Simulation summary

bare TiN(100) surface, reaction iPrOH → C3H7O* + H* (by C-H scission, on the surface's metal atoms; iPrOH = isopropanol), 1.16 nm² cell / r2SCAN+rVV10 / Bader partial charge on the reacting Ti atom in the transition-state structure: 1.84 e / Bader partial charge on the reacting C atom in the transition-state structure: -0.24 e / Bader partial charge on the reacting H atom in the transition-state structure: -0.21 e